TlNiCoCl6 [P312] was studied in r2SCAN+U+rVV10, where its absolute local spin moment on Ni including SOC equals 1.67 Bohr magnetons and its net spin magnetisation including spin-orbit coupling equals 2.00 μB per formula unit. Within r2SCAN+rVV10, C24H22O12P4Rb2 [#2] is found to have an occupation n_3p per P atom of 1.3, a centre of gravity of the occupied P 3p states with respect to the top of the valence band of -5.99 eV, an occupation n_2p per O atom of 5.0 and a centre of gravity of the occupied O 2p states with respect to the top of the valence band of -3.54 eV. Hf5 Ir3 [#193] was studied in r2SCAN meta-GGA, where its occupation n_5d per Hf atom equals 3.0, its centroid of the occupied Hf 5d PDOS (EF = 0) equals -2.61 eV, its occupation n_5d per Ir atom equals 7.9 and its centroid of the occupied Ir 5d PDOS (EF = 0) equals -3.40 eV. F5 H8 N1 [#88] was studied in r2SCAN+rVV10, where its E_f equals -1.4 eV atom⁻¹. La2CoZnIn [P4/mmm] was studied in r2SCAN meta-GGA, where its average Bader volume of La equals 24.8 Å^3, its average Bader volume of Co equals 17.5 Å^3, its average Bader volume of Zn equals 22.4 Å^3 and its average Bader volume of In equals 38.5 Å^3. Within HSE06 hybrid DFT, CmP3O9 [#20] is found to have a calculated minimum direct band gap of 7.27 eV and a calculated band gap with SOC of 6.33 eV. Ag3 F2 O2 [#12] was studied in r2SCAN meta-GGA, where its calculated VBM–CBM gap equals 0.0 eV. Within r2SCAN meta-GGA, Pd12 Si7 Sr2 [#174] is found to have an imaginary part of the interband dielectric function at 3 eV of 11 and an imaginary part of the interband dielectric function at 5 eV of 6.3. AgBi2Se3F [P21/m] was studied in r2SCAN meta-GGA, where its me* along b equals 0.13 m_0, its conduction-band effective mass at 6° from [10−1] equals 0.25 m_0 and its conduction-band effective mass at 27° from [101] equals 0.86 m_0. Within r2SCAN meta-GGA, Ga1 N1 is found to have an occupation n_4s per Ga atom of 0.7, a centre of gravity of the occupied Ga 4s states with respect to the top of the valence band of -7.27 eV, an occupation n_4p per Ga atom of 0.9, a centre of gravity of the occupied Ga 4p states with respect to the top of the valence band of -3.34 eV, an occupation n_2p per N atom of 4.3 and a centre of gravity of the occupied N 2p states with respect to the top of the valence band of -2.84 eV. Ca2 Cl8 In1 Na1 [#10] was studied in r2SCAN+rVV10 shifted to the HSE06 gap, where its long-wavelength refractive index equals 1.72, its electronic part of the relative permittivity (εel) equals 2.95, its RI at 589 nm equals 1.74, its double refraction at long wavelengths equals 0.026, its refractive-index anisotropy at 589 nm equals 0.028 and its Abbe value equals 39. In5 Pt1 Y1 [#123] was studied in r2SCAN meta-GGA, where its maximum ρλ over the transport axes equals 24.6 ×10⁻¹⁶ Ω m².